Calculated properties

AgCu3Al2 (P3m1, trigonal), neutral missing Cu atom (V_Cu) (site 3 of 3), 54-atom cell; GAM; DOS near E_F (about ±0.4 eV) 0.286 states/eV per atom
TaTi5WCo5 (Imm2, orthorhombic); EAM (force field); bulk modulus 136 GPa
TaSiC2 (010) surface (Cm, monoclinic), 6.5 Å film; PBEsol (remark: doubtful); DOS near E_F (about ±0.2 eV) 0.173 states/eV per atom
In2SiO5 (P-1, triclinic), Pb-on-In substitution (Pb_In) (site 4 of 4), 1 in 8; PBEsol; energy of substitution 2.45 eV